First-principles data

A15 V3Pt, ε_[001] = +3%, uniaxial / DFT (PBE) / density: 10.21 g cm⁻³ / mean NN distance: 2.469 Å / shortest V–X distance (X in the first shell): 2.362 Å / distance from vanadium to the furthest atom in its first coordination sphere: 3.010 Å / average lateral strain: -0.671 %
NbFeCoSi in #216, ε_[110] = +3%, uniaxial / DFT (PBEsol) / density: 7.941 g cm⁻³ / mean NN distance: 2.486 Å / shortest Fe–X distance (X in the first shell): 2.488 Å / distance from iron to the furthest atom in its first coordination sphere: 2.554 Å / average lateral strain: -0.953 %
Zn2CdPb in #216 / DFT (r2SCAN) / density: 8.627 g cm⁻³ / cell parameter a: 7.025 Å / average Zn-site bond length (8 nearest neighbors): 3.042 Å
Pb3Zr2O7 in #139 / DFT (PBE) / density: 8.197 g cm⁻³ / mean NN distance: 2.213 Å / cell parameter a: 4.184 Å / unit-cell edge length c: 21.20 Å / mean first-shell distance ⟨R⟩ for the Pb site: 2.859 Å
TiZrTaV in #25 / DFT (PBEsol) / density: 8.977 g cm⁻³ / mean NN distance: 2.769 Å / cell parameter a: 3.289 Å / b-axis lattice constant: 4.435 Å / unit-cell edge length c: 4.705 Å / average Ti-site bond length (14 nearest neighbors): 3.011 Å
Ba2BiTaO6 in #123 / DFT (r2SCAN) / density: 7.956 g cm⁻³ / mean NN distance: 2.255 Å / cell parameter a: 4.289 Å / unit-cell edge length c: 8.629 Å / average Ba-site bond length (12 nearest neighbors): 3.042 Å
AlTaO4 in #115 / DFT (PBEsol) / density: 7.711 g cm⁻³ / mean NN distance: 1.910 Å / cell parameter a: 3.386 Å / unit-cell edge length c: 5.107 Å / average Al-site bond length (4 nearest neighbors): 1.910 Å [measured: AlTaO4 (alumotantite, Pbcn): density = 7.47 g/cm³]
W4Ta3 in #107 / DFT (PBEsol) / density: 18.03 g cm⁻³ / mean NN distance: 2.693 Å / cell parameter a: 2.693 Å / unit-cell edge length c: 32.45 Å / average Ta-site bond length (12 nearest neighbors): 2.918 Å
ordered Al0.25Ga0.75P0.5Sb0.5 in #8 / rev-vdW-DF2 / density: 4.754 g cm⁻³ / mean NN distance: 2.448 Å / cell parameter a: 13.96 Å / b-axis lattice constant: 3.866 Å / unit-cell edge length c: 9.561 Å / angle between the a and c axes of the conventional cell: 132.8 degrees
NbMo3 in #65 / DFT (PBEsol) / density: 9.995 g cm⁻³ / mean NN distance: 2.702 Å / cell parameter a: 3.160 Å / b-axis lattice constant: 4.480 Å / unit-cell edge length c: 8.938 Å / mean first-shell distance ⟨R⟩ for the Mo site: 2.875 Å
Cs2AgBiBr6 in #123, P4/mmm atomic arrangement with 67% mixed pairs / DFT (PBEsol) / density: 4.984 g cm⁻³ / mean NN distance: 3.030 Å
B2 ScCu / DFT (PBE) / density: 5.210 g cm⁻³ / mean NN distance: 2.822 Å / cell parameter a: 3.258 Å / average Cu-site bond length (8 nearest neighbors): 2.822 Å [measured: a = 3.256 Å (CsCl type, 298 K)]